DFT results

When a surface O atom (bonded to Si and Ge; 1.3 Å below the adsorbate-free surface's top heavy atom) beside reacted F2 (split into 2 × F (on Si)) on dimer-reconstructed Si₀.₅Ge₀.₅(100) bearing OH on Si and H on Ge in all dimers, in an alternating left-right pattern along the row (coverage 0.82 per nm²) is calculated with PBEsol ΔSCF on r²SCAN+rVV10 geometries (remark: one random arrangement of the alloy; other products may be lower), the core-level O 1s binding energy (from the vacuum level of the adsorbate-free surface, calibrated to one measured line) is 535.28 eV.
When a surface O atom (bonded to H and Si, and to Mo of the adsorbate; donating an H bond to O; 3.0 Å below the adsorbate-free surface's top heavy atom) beside intact adsorbed MoF6 on OSiMe3- and OH-terminated amorphous SiO₂ (2.1 and 2.1 per nm², respectively) (coverage 0.69 per nm²) is calculated with r²SCAN ΔSCF on r²SCAN+rVV10 geometries (remark: its lab check passed, but had no case like this; one small patch, and a learned potential made the glass; the surface is metastable, as it has a lower form; at best metastable, as a reacted form is lower), the core-level O 1s binding energy (from the vacuum level of the adsorbate-free surface, calibrated to one measured line) is 538.45 eV, the core-level O 1s binding-energy shift (relative to the substrate's own line) is 0.87 eV, the initial-state part of the O 1s shift (relative to the substrate's own line) is 0.96 eV and the final-state (screening) part of the O 1s shift (relative to the substrate's own line) is -0.09 eV.
We ran PBEsol ΔSCF on r²SCAN+rVV10 geometries on a surface O atom (bonded to 4 Zn; 0.1 Å below the adsorbate-free surface's top heavy atom) beside the adsorbed product of the step WF6 → WF5* + F* on pristine (101̄0)-oriented slab of wurtzite-phase ZnO (coverage 0.75 per nm²) (remark: its lab check passed, but had no case like this; the product may have lower forms) and found that its core-level O 1s binding energy (from the vacuum level of the adsorbate-free surface, calibrated to one measured line) is 535.28 eV and its core-level O 1s binding-energy shift (relative to the substrate's own line) is -0.34 eV.
We ran HSE06 ΔSCF on r²SCAN+rVV10 geometries on a surface O atom (bonded to 2 La, and to C of the adsorbate; 1.2 Å above the adsorbate-free surface's top heavy atom) beside reacted hexafluorobutadiene (split into 3 × F (on La) and C4F3 (on La and O)) on hexagonal La₂O₃ with a bare (0001) surface (coverage 0.83 per nm²) (remark: its lab check passed, but had no case like this; other products may be lower; a little less sure, as it converged slowly) and found that its core-level O 1s binding energy (from the vacuum level of the adsorbate-free surface, calibrated to one measured line) is 536.71 eV.
We ran r²SCAN ΔSCF on r²SCAN+rVV10 geometries on a surface O atom (bonded to H and Ge, and to Zn of the adsorbate; donating an H bond to O; level with the adsorbate-free surface's top heavy atom) beside reacted ZnEt2 (split into C2H6OZn (with OH from the slab, on O) and C2H5 (on Ge)) on Ge(100)-(2×1), with one OH and one H on each dimer, and every OH on the same side of the row (coverage 0.78 per nm²) (remark: its lab check passed, but had no case like this; other products may be lower) and found that its core-level O 1s binding energy (from the vacuum level of the adsorbate-free surface, calibrated to one measured line) is 536.47 eV.
We ran HSE06 ΔSCF on r²SCAN+rVV10 geometries on an O atom (bonded to C and Ti) of intact adsorbed Ti(OMe)4 on clean (0001) face of Al₂O₃ in the alpha phase (coverage 0.73 per nm²) (remark: its lab check passed, but had no case like this) and found that its core-level O 1s binding energy (from the vacuum level of the adsorbate-free surface, calibrated to one measured line) is 536.41 eV and its core-level O 1s binding-energy shift (relative to the substrate's own line) is 1.17 eV.
We ran PBEsol ΔSCF on r²SCAN+rVV10 geometries on a surface O atom (bonded to 2 H and Hf; donating 2 H bonds to O; 1.5 Å below the adsorbate-free surface's top heavy atom) beside adsorbed atomic S on amorphous HfO₂ with 6.7 OH groups/nm² (coverage 0.84 per nm²) (remark: its lab check passed, but had no case like this; one small patch, and a learned potential made the glass; a bond of the surface opens) and found that its core-level O 1s binding energy (from the vacuum level of the adsorbate-free surface, calibrated to one measured line) is 537.93 eV and its core-level O 1s binding-energy shift (relative to the substrate's own line) is 3.42 eV.
We ran PBEsol ΔSCF on r²SCAN+rVV10 geometries on a surface O atom (bonded to 2 Zr, and to Hf of the adsorbate; 0.2 Å below the adsorbate-free surface's top heavy atom; O-Zr 2.14 to 2.17 Å, O-adsorbate Hf 2.00 Å) beside the adsorbed product of the step O-H* + O-Hf(C5H5)(NMe2)2* → (O)2Hf(C5H5)(NMe2)* + HNMe2 (earlier: HfCp(NMe2)3 binds at O-H and loses NMe2 as HNMe2) on (001)-oriented monoclinic ZrO₂ after surface hydroxylation (7.5 × 10¹⁴ OH/cm² in bridging sites) (coverage 0.93 per nm²) (remark: its lab check passed, but had no case like this; the product may have lower forms) and found that its core-level O 1s binding energy (from the vacuum level of the adsorbate-free surface, calibrated to one measured line) is 535.68 eV and its core-level O 1s binding-energy shift (relative to the substrate's own line) is 0.55 eV.
We ran HSE06 ΔSCF on r²SCAN+rVV10 geometries on a surface O atom (bonded to H and 2 Ti; 0.8 Å below the adsorbate-free surface's top heavy atom) beside intact adsorbed EtCOOH on hydroxylated (001) surface of anatase TiO₂ with 4.7 terminal OH groups per nm² (coverage 0.78 per nm²) (remark: the real surface's full reconstruction is left out) and found that its core-level O 1s binding energy (from the vacuum level of the adsorbate-free surface, calibrated to one measured line) is 536.95 eV and its core-level O 1s binding-energy shift (relative to the substrate's own line) is 1.19 eV.
When a surface O atom (bonded to 5 Mg, and to B of the adsorbate; 0.2 Å above the adsorbate-free surface's top heavy atom) beside intact adsorbed BF3 on clean MgO(100) (coverage 0.71 per nm²) is calculated with PBEsol ΔSCF on r²SCAN+rVV10 geometries (remark: its lab check passed, but had no case like this), the core-level O 1s binding energy (from the vacuum level of the adsorbate-free surface, calibrated to one measured line) is 535.96 eV and the core-level O 1s binding-energy shift (relative to the substrate's own line) is 1.92 eV.
When a surface O atom (bonded to Ta, and to Hf of the adsorbate; 1.0 Å below the adsorbate-free surface's top heavy atom) beside the adsorbed product of the step O-H* + O-Hf(NMe2)3* → (O)2Hf(NMe2)2* + HNMe2 (earlier: Hf(NMe2)4 binds at O-H and loses NMe2 as HNMe2) on amorphous Ta₂O₅ with 4.7 OH groups/nm² (coverage 0.79 per nm²) is calculated with HSE06 ΔSCF on r²SCAN+rVV10 geometries (remark: its lab check passed, but had no case like this; one small patch, and a learned potential made the glass; the surface is metastable, as it has a lower form; the product may have lower forms), the core-level O 1s binding energy (from the vacuum level of the adsorbate-free surface, calibrated to one measured line) is 534.62 eV and the core-level O 1s binding-energy shift (relative to the substrate's own line) is -0.69 eV.
We ran r²SCAN ΔSCF on r²SCAN+rVV10 geometries on an O atom (in C11H20O2; bonded to H and C; donating an H bond to O) of reacted 2,2,6,6-tetramethyl-3,5-heptanedione (enol) (inserted into a surface Si-N bond) on NH₂/NH-terminated a-Si₃N₄ (4.3 NH₂ nm⁻², 4.3 NH nm⁻²) (coverage 0.43 per nm²) (remark: its lab check passed, but had no case like this; one small patch, and a learned potential made the glass; the surface is metastable, as it has a lower form; other products may be lower) and found that its core-level O 1s binding energy (from the vacuum level of the adsorbate-free surface, calibrated to one measured line) is 536.79 eV.
When an O atom (in C2H3O; bonded to C, and to 3 Ti of the surface) of reacted acetic acid (split into C2H3O (on Ti) and OH (on Ti)) on clean (0001) surface of titanium (coverage 0.84 per nm²) is calculated with RPBE ΔSCF on r²SCAN+rVV10 geometries (remark: its lab check passed, but had no case like this; other products may be lower), the core-level O 1s binding energy (from the Fermi level, calibrated to one measured line) is 532.19 eV.
When an O atom (in Cl2MoO2; bonded to Mo, and to Ga of the surface) of reacted MoO2Cl2 (turned into Cl2FMoO2 (with F from the slab, on F and Ga)) on GaN(10-10), with one F on each top Ga and one H on each top N (coverage 1.01 per nm²) is calculated with PBEsol ΔSCF on r²SCAN+rVV10 geometries (remark: its lab check passed, but had no case like this; other products may be lower), the core-level O 1s binding energy (from the vacuum level of the adsorbate-free surface, calibrated to one measured line) is 537.04 eV.
When a surface O atom (bonded to 2 Ga, and to Al of the adsorbate; 0.4 Å above the adsorbate-free surface's top heavy atom) beside reacted AlEt3 (split into C4H10Al (on Ga and O) and C2H5 (on Ga)) on bare β-Ga2O3(010) (coverage 0.73 per nm²) is calculated with r²SCAN ΔSCF on r²SCAN+rVV10 geometries (remark: its lab check passed, but had no case like this; the surface is metastable, as it has a lower form; other products may be lower), the core-level O 1s binding energy (from the vacuum level of the adsorbate-free surface, calibrated to one measured line) is 537.74 eV, the core-level O 1s binding-energy shift (relative to the substrate's own line) is 1.40 eV, the initial-state part of the O 1s shift (relative to the substrate's own line) is 1.33 eV and the final-state (screening) part of the O 1s shift (relative to the substrate's own line) is 0.07 eV.